Calculated properties

r2SCAN predicts that LaPaS4 (No. 166) has an average volume per atom of 24.3 A^3/atom.
r2SCAN predicts that K2MnTiSe4 (No. 121) has an average volume per atom of 27.2 A^3/atom.